When Ti6CuSe2 [P-62m, hexagonal] is calculated with PBEsol+DMFT, the max. long-lived d moment (PM state) is 0.145 Bohr magnetons, the largest instantaneous d-shell magnetic moment is 1.664 Bohr magnetons and the quasiparticle mass enhancement factor m*/mb is 1.216.
We ran PBEsol+DMFT on Fe5CoNi4 [P4/mmm, tetragonal] and found that its max. long-lived d moment (PM state) is 2.240 Bohr magnetons and its largest instantaneous d-shell magnetic moment is 2.591 Bohr magnetons.
When LaMnFeSi2 [I-4m2, tetragonal] is calculated with PBEsol+DMFT, the max. long-lived d moment (PM state) is 2.952 Bohr magnetons and the largest instantaneous d-shell magnetic moment is 3.256 Bohr magnetons.
When VPd6In [P4/mmm, tetragonal] is calculated with PBEsol+DMFT, the max. long-lived d moment (PM state) is 1.162 Bohr magnetons and the largest instantaneous d-shell magnetic moment is 2.200 Bohr magnetons.
We ran PBEsol+DMFT on Ca2Co2SiN [Immm, orthorhombic] and found that its max. long-lived d moment (PM state) is 0.216 Bohr magnetons, its largest instantaneous d-shell magnetic moment is 1.408 Bohr magnetons and its quasiparticle mass enhancement factor m*/mb is 1.418.
We ran PBEsol+DMFT on the (100) ThCr2Si2-type TbFe2Ge2 surface [I4/mmm, tetragonal] (7.9 Å thick film) and found that its max. long-lived d moment (PM state) is 1.624 Bohr magnetons and its largest instantaneous d-shell magnetic moment is 2.185 Bohr magnetons.
When the (110) MgRuGa surface [I4mm, tetragonal] (6.7 Å thick film) is calculated with PBEsol+DMFT, the max. long-lived d moment (PM state) is 0.143 Bohr magnetons, the largest instantaneous d-shell magnetic moment is 1.431 Bohr magnetons and the quasiparticle mass enhancement factor m*/mb is 1.186.
We ran PBEsol+DMFT on rutile VO2 and found that its max. long-lived d moment (PM state) is 0.643 Bohr magnetons, its largest instantaneous d-shell magnetic moment is 1.574 Bohr magnetons and its quasiparticle mass enhancement factor m*/mb is 1.991.
When the (001) ZrCo4P2 surface [P42/mnm, tetragonal] (8.7 Å thick film) is calculated with PBEsol+DMFT, the max. long-lived d moment (PM state) is 0.579 Bohr magnetons, the largest instantaneous d-shell magnetic moment is 1.510 Bohr magnetons and the quasiparticle mass enhancement factor m*/mb is 1.692.
When Zr2Co6B [Fm-3m, cubic] is calculated with PBEsol+DMFT, the max. long-lived d moment (PM state) is 0.272 Bohr magnetons and the largest instantaneous d-shell magnetic moment is 1.434 Bohr magnetons.
When Fe_Co in CoNi2Ga3 [P4/mmm, tetragonal] (1 out of 4) is calculated with PBEsol+DMFT, the max. long-lived d moment (PM state) is 0.281 Bohr magnetons and the largest instantaneous d-shell magnetic moment is 1.715 Bohr magnetons.
We ran PBEsol+DMFT on a (0001) film of VSn2 (about 7 Å thick, with Pb for the outermost Sn) and found that its max. long-lived d moment (PM state) is 3.151 Bohr magnetons and its largest instantaneous d-shell magnetic moment is 3.415 Bohr magnetons.
We ran PBEsol+DMFT on Ir substituting for Fe in FeGa3 [P42/mnm] (1 in 8) and found that its max. long-lived d moment (PM state) is 0.246 Bohr magnetons and its largest instantaneous d-shell magnetic moment is 1.659 Bohr magnetons.
When RuFeIrSi [F-43m, cubic] is calculated with PBEsol+DMFT, the max. long-lived d moment (PM state) is 2.755 Bohr magnetons and the largest instantaneous d-shell magnetic moment is 2.917 Bohr magnetons.
When a neutral Ge vacancy (site 1 of 3) in Ca2NbPt3Ge4 [P-4m2] (30-atom cell) is calculated with PBEsol+DMFT, the max. long-lived d moment (PM state) is 0.164 Bohr magnetons and the largest instantaneous d-shell magnetic moment is 1.776 Bohr magnetons.
When the (100) surface of Mn3Fe [I4/mmm] (3.5 Å film) is calculated with PBEsol+DMFT, the max. long-lived d moment (PM state) is 3.818 Bohr magnetons and the largest instantaneous d-shell magnetic moment is 3.914 Bohr magnetons.